DFT results

| formula | space group | case | method | remark | result |
|---|---|---|---|---|---|
| Nb1 S3 Te1 W1 | P3m1, No. 156 | (0001)-plane biaxial strain: +0.8% | r²SCAN | - | density of electronic states g(E) within roughly 0.2 eV on either side of the Fermi level 0.810 states/eV per atom |
| ordered Hf0.5Ti0.5FeH | Amm2, No. 38 | - | PBE | - | density of electronic states g(E) within roughly 0.2 eV on either side of the Fermi level 0.762 states/eV per atom; spin polarisation near the Fermi level -12.64 %; maximum atom-resolved spin moment 0.253 μ_B |
| Ge1 Sb2 Se2 Te2 | R-3m, No. 166 | external pressure of 1 GPa | PBEsol | - | density of electronic states g(E) within roughly 0.2 eV on either side of the Fermi level 0.442 states/eV per atom |
| Al2 As3 In2 N1 | Pm, No. 6 | - | LDA | - | density of electronic states g(E) within roughly 0.2 eV on either side of the Fermi level 0.085 states/eV per atom |
| LiAg2Al | P4/mmm | +1.5% biaxial strain in the (001) plane | r²SCAN | - | density of electronic states g(E) within roughly 0.2 eV on either side of the Fermi level 0.238 states/eV per atom; ⟨vF⟩ 12.76 10⁵ m/s; average in-plane stress (tensile positive) 2.080 GPa |
| Cl2 P2 Ta1 Y1 | R-3m, No. 166 | external pressure of 6 GPa | r2SCAN+rVV10 | - | density of electronic states g(E) within roughly 0.2 eV on either side of the Fermi level 0.430 states/eV per atom |
| Ni1 Pt1 Ru2 | C2/m, No. 12 | at the lattice parameters of Fe2PtNi | PBE | - | density of electronic states g(E) within roughly 0.2 eV on either side of the Fermi level 1.351 states/eV per atom; ⟨vF⟩ 3.264 10⁵ m/s |
| Hf3 Se4 Sn1 Te4 | - | 2D slab | PBE | doubtful | density of electronic states g(E) within roughly 0.2 eV on either side of the Fermi level 0.223 states/eV per atom |
| NaCl-type zirconium monoarsenide | - | - | r²SCAN | - | density of electronic states g(E) within roughly 0.2 eV on either side of the Fermi level 0.495 states/eV per atom; ⟨vF⟩ 7.487 10⁵ m/s |
| ordered Sn0.3Ge0.4Si0.3 | Cm, No. 8 | - | r²SCAN | - | density of electronic states g(E) within roughly 0.2 eV on either side of the Fermi level 0.035 states/eV per atom |
| beta-LiAl | Fd-3m | - | PBEsol | - | density of electronic states g(E) within roughly 0.2 eV on either side of the Fermi level 0.178 states/eV per atom; ⟨vF⟩ 5.497 10⁵ m/s |
| N2 Nb1 Ti1 | I4_1/amd, No. 141 | - | LDA | - | density of electronic states g(E) within roughly 0.2 eV on either side of the Fermi level 0.437 states/eV per atom; total energy with respect to the C2/m structure -0.47 meV atom⁻¹ |